DFT results

[scalar-relativistic r²SCAN] single gas-phase pair of neutral Na and S atoms, lowest electronic state found, spin-unrestricted: net number of unpaired electrons at 0.125 Å = 3, net number of unpaired electrons at 0.15 Å = 3, net number of unpaired electrons at 0.2 Å = 1, net number of unpaired electrons at 0.25 Å = 3, net number of unpaired electrons at 0.3 Å = 3, net number of unpaired electrons at 0.35 Å = 3
[scalar-relativistic LDA] an isolated pair of neutral Si and Mo atoms, lowest electronic state found, spin-unrestricted (remark: unlike r2SCAN's): net number of unpaired electrons at 0.2 Å = 0.00, net number of unpaired electrons at 0.25 Å = 0.00, net number of unpaired electrons at 0.3 Å = 0.00, net number of unpaired electrons at 0.35 Å = 0.00, net number of unpaired electrons at 1.1 Å = 0.00, net number of unpaired electrons at 1.3 Å = 2
[scalar-relativistic r²SCAN] single gas-phase pair of neutral Mn and Rb atoms, lowest electronic state found, spin-unrestricted: net number of unpaired electrons at 0.6 Å = 0.00, net number of unpaired electrons at 0.7 Å = 0.00, net number of unpaired electrons at 0.8 Å = 0.00, net number of unpaired electrons at 0.9 Å = 0.00, net number of unpaired electrons at 1 Å = 2, net number of unpaired electrons at 1.1 Å = 2
[scalar-relativistic ωB97M-V] single gas-phase pair of neutral Al and Ba atoms, lowest electronic state found, spin-unrestricted (remark: unlike r2SCAN's): net number of unpaired electrons at 0.8 Å = 3, net number of unpaired electrons at 0.9 Å = 3, net number of unpaired electrons at 1 Å = 3
[scalar-relativistic LDA] an isolated pair of neutral Kr and Sb atoms, lowest electronic state found, spin-unrestricted (remark: unlike r2SCAN's): net number of unpaired electrons at 0.4 Å = 1, net number of unpaired electrons at 0.7 Å = 1, net number of unpaired electrons at 2.6 Å = 1
[scalar-relativistic MP2] single gas-phase pair of neutral Na and Pd atoms, lowest electronic state found, spin-unrestricted (remark: unlike r2SCAN's): net number of unpaired electrons at 0.6 Å = 3
[scalar-relativistic Hartree-Fock] an isolated pair of neutral Mn and Zn atoms, lowest electronic state found, spin-unrestricted (remark: unlike r2SCAN's): net number of unpaired electrons at 0.4 Å = 3, net number of unpaired electrons at 1.2 Å = 7, net number of unpaired electrons at 1.3 Å = 7, net number of unpaired electrons at 1.4 Å = 7, net number of unpaired electrons at 1.5 Å = 7, net number of unpaired electrons at 1.6 Å = 7
[scalar-relativistic LDA] single gas-phase pair of neutral Zr and Nb atoms, lowest electronic state found, spin-unrestricted (remark: unlike r2SCAN's): net number of unpaired electrons at 0.35 Å = 3, net number of unpaired electrons at 1.8 Å = 3
[scalar-relativistic r²SCAN] single gas-phase pair of neutral As and Sb atoms, lowest electronic state found, spin-unrestricted: net number of unpaired electrons at 1.4 Å = 0.00, net number of unpaired electrons at 1.5 Å = 0.00, net number of unpaired electrons at 1.6 Å = 0.00, net number of unpaired electrons at 1.8 Å = 0.00, net number of unpaired electrons at 2 Å = 0.00, net number of unpaired electrons at 2.2 Å = 0.00
[scalar-relativistic r²SCAN] single gas-phase pair of neutral F and Ar atoms, lowest electronic state found, spin-unrestricted: net number of unpaired electrons at 0.125 Å = 3, net number of unpaired electrons at 0.15 Å = 3, net number of unpaired electrons at 0.2 Å = 3, net number of unpaired electrons at 0.25 Å = 3, net number of unpaired electrons at 0.3 Å = 3, net number of unpaired electrons at 0.35 Å = 1
[scalar-relativistic MP2] single gas-phase pair of neutral Na and Ir atoms, lowest electronic state found, spin-unrestricted (remark: unlike r2SCAN's): net number of unpaired electrons at 0.7 Å = 4, net number of unpaired electrons at 0.8 Å = 4, net number of unpaired electrons at 0.9 Å = 2
[scalar-relativistic r²SCAN] single gas-phase pair of neutral N and Xe atoms, lowest electronic state found, spin-unrestricted: net number of unpaired electrons at 1.8 Å = 1, net number of unpaired electrons at 2 Å = 1, net number of unpaired electrons at 2.2 Å = 3, net number of unpaired electrons at 2.4 Å = 3, net number of unpaired electrons at 2.6 Å = 3, net number of unpaired electrons at 2.8 Å = 3
[scalar-relativistic r²SCAN] single gas-phase pair of neutral F and Ca atoms, lowest electronic state found, spin-unrestricted: net number of unpaired electrons at 1 Å = 1, net number of unpaired electrons at 1.1 Å = 1, net number of unpaired electrons at 1.2 Å = 1, net number of unpaired electrons at 1.3 Å = 1, net number of unpaired electrons at 1.4 Å = 1, net number of unpaired electrons at 1.5 Å = 1
[scalar-relativistic r²SCAN] single gas-phase pair of neutral Sr and Rh atoms, lowest electronic state found, spin-unrestricted: net number of unpaired electrons at 0.8 Å = 1, net number of unpaired electrons at 0.9 Å = 1, net number of unpaired electrons at 1 Å = 1, net number of unpaired electrons at 1.1 Å = 1, net number of unpaired electrons at 1.2 Å = 1, net number of unpaired electrons at 1.3 Å = 1
[scalar-relativistic r²SCAN] single gas-phase pair of neutral Si and Xe atoms, lowest electronic state found, spin-unrestricted: net number of unpaired electrons at 1.2 Å = 2, net number of unpaired electrons at 1.3 Å = 2, net number of unpaired electrons at 1.4 Å = 2, net number of unpaired electrons at 1.5 Å = 2, net number of unpaired electrons at 1.6 Å = 2, net number of unpaired electrons at 1.8 Å = 2
[scalar-relativistic LDA] an isolated pair of neutral Ta and W atoms, lowest electronic state found, spin-unrestricted (remark: unlike r2SCAN's): net number of unpaired electrons at 0.45 Å = 3, net number of unpaired electrons at 0.5 Å = 3
[scalar-relativistic Hartree-Fock] single gas-phase pair of neutral Zn and Pb atoms, lowest electronic state found, spin-unrestricted (remark: unlike r2SCAN's): net number of unpaired electrons at 0.35 Å = 4
[scalar-relativistic CCSD(T)] an isolated pair of neutral Ti and Ni atoms, lowest electronic state found, spin-unrestricted (remark: unlike r2SCAN's): net number of unpaired electrons at 1.6 Å = 0.00
[scalar-relativistic r²SCAN] an isolated pair of neutral Rb and Ru atoms, lowest electronic state found, spin-unrestricted: net number of unpaired electrons at 1.4 Å = 1, net number of unpaired electrons at 1.5 Å = 1, net number of unpaired electrons at 1.6 Å = 1, net number of unpaired electrons at 1.8 Å = 1, net number of unpaired electrons at 2 Å = 1, net number of unpaired electrons at 2.2 Å = 3
[scalar-relativistic r²SCAN] an isolated pair of neutral Rh and Te atoms, lowest electronic state found, spin-unrestricted (remark: spin-contaminated, so the true ground state's may differ): net number of unpaired electrons at 0.5 Å = 1, net number of unpaired electrons at 0.7 Å = 1
[scalar-relativistic Hartree-Fock] single gas-phase pair of neutral V and Rh atoms, lowest electronic state found, spin-unrestricted (remark: unlike r2SCAN's): net number of unpaired electrons at 0.45 Å = 2, net number of unpaired electrons at 0.5 Å = 4
[scalar-relativistic LDA] single gas-phase pair of neutral P and Br atoms, lowest electronic state found, spin-unrestricted (remark: unlike r2SCAN's): net number of unpaired electrons at 0.6 Å = 2
[scalar-relativistic r²SCAN] single gas-phase pair of neutral K and Cu atoms, lowest electronic state found, spin-unrestricted: net number of unpaired electrons at 0.5 Å = 2, net number of unpaired electrons at 0.6 Å = 2, net number of unpaired electrons at 0.7 Å = 0.00, net number of unpaired electrons at 0.8 Å = 0.00, net number of unpaired electrons at 0.9 Å = 0.00, net number of unpaired electrons at 1 Å = 0.00
[scalar-relativistic Hartree-Fock] single gas-phase pair of neutral Ca and Pb atoms, lowest electronic state found, spin-unrestricted (remark: unlike r2SCAN's): net number of unpaired electrons at 0.6 Å = 4, net number of unpaired electrons at 1.5 Å = 2, net number of unpaired electrons at 1.6 Å = 2, net number of unpaired electrons at 1.8 Å = 2
[scalar-relativistic r²SCAN] an isolated pair of neutral S and Y atoms, lowest electronic state found, spin-unrestricted: net number of unpaired electrons at 1.8 Å = 1, net number of unpaired electrons at 2 Å = 1
[scalar-relativistic ωB97M-V] an isolated pair of neutral Sc and Mo atoms, lowest electronic state found, spin-unrestricted (remark: unlike r2SCAN's): net number of unpaired electrons at 0.4 Å = 3
[scalar-relativistic r²SCAN] an isolated pair of neutral Ag and Ta atoms, lowest electronic state found, spin-unrestricted: net number of unpaired electrons at 1.5 Å = 4, net number of unpaired electrons at 1.6 Å = 4, net number of unpaired electrons at 1.8 Å = 4, net number of unpaired electrons at 2 Å = 4, net number of unpaired electrons at 2.2 Å = 4, net number of unpaired electrons at 2.4 Å = 4
[scalar-relativistic ωB97M-V] single gas-phase pair of neutral V and Ir atoms, lowest electronic state found, spin-unrestricted (remark: unlike r2SCAN's): net number of unpaired electrons at 0.35 Å = 0.00
[scalar-relativistic Hartree-Fock] an isolated pair of neutral He and Sb atoms, lowest electronic state found, spin-unrestricted (remark: unlike r2SCAN's): net number of unpaired electrons at 1.8 Å = 3
[scalar-relativistic ωB97M-V] an isolated pair of neutral Ti and Ru atoms, lowest electronic state found, spin-unrestricted (remark: unlike r2SCAN's): net number of unpaired electrons at 0.45 Å = 2, net number of unpaired electrons at 0.5 Å = 2
[scalar-relativistic r²SCAN] single gas-phase pair of neutral Xe and W atoms, lowest electronic state found, spin-unrestricted: net number of unpaired electrons at 0.4 Å = 0.00, net number of unpaired electrons at 0.5 Å = 2, net number of unpaired electrons at 0.7 Å = 2, net number of unpaired electrons at 0.8 Å = 2, net number of unpaired electrons at 0.9 Å = 2, net number of unpaired electrons at 1 Å = 2
[scalar-relativistic r²SCAN] an isolated pair of neutral B and I atoms, lowest electronic state found, spin-unrestricted: net number of unpaired electrons at 1.1 Å = 0.00, net number of unpaired electrons at 1.2 Å = 0.00, net number of unpaired electrons at 1.3 Å = 0.00, net number of unpaired electrons at 1.4 Å = 0.00, net number of unpaired electrons at 1.5 Å = 0.00, net number of unpaired electrons at 1.6 Å = 0.00